| Crystal | Functional | LTC in the direction of easiest heat flow at 300 K from the phonon Boltzmann equation at the r2SCAN level [W/(m·K)] |
|---|---|---|
| stannite CuZn2GaSe4 | r2SCAN | 9.86 |